| Formula | Symmetry | Case | Theory | Remark | Result |
|---|---|---|---|---|---|
| CoRuNiSi6 | P3m1 | - | DFT (r2SCAN) | - | energy of formation -0.4 eV/atom |
| hexagonal LaPd<sub>2</sub> | P6/mmm, #191 | (0001) in-plane biaxial strain of -1% | PET-OMat-S (machine-learned potential) | - | volume 23 Å³/atom |
| tetragonal Al<sub>4</sub>Sb<sub>3</sub>Bi | P-4m2, #115 | - | DFT (PBE) | - | bulk modulus 47 GPa |
| hexagonal MoReTe<sub>4</sub> | P-6m2, #187 | 4 GPa | rev-vdW-DF2 | - | volume 23 Å³/atom |
| monoclinic MnBiTe<sub>3</sub> | C2/m, #12 | strained +1.5% in shear between [001] and [010] | rev-vdW-DF2 | doubtful | density of states within about 0.2 eV of the Fermi level 0.269 states/eV per atom |
| MgZnCl4 | Cmmm | - | RPBE | - | lowest optical phonon at the zone centre (negative if imaginary) -30.73 cm⁻¹ |
| NaCl-type barium selenide | - | +3.6% strain along [111], no Poisson relaxation | DFT (PBEsol) | - | mean distance to the nearest neighbour 3.314 Å; shortest distance from Ba to its first shell of neighbours 3.314 Å; longest distance from Ba to its first shell of neighbours 3.314 Å |
| monoclinic In<sub>5</sub>Al<sub>2</sub>N<sub>7</sub> | C2, #5 | (001) in-plane biaxial strain of +1.6% | rev-vdW-DF2 | - | hole mass (harmonic mean over directions) 0.181 m_e |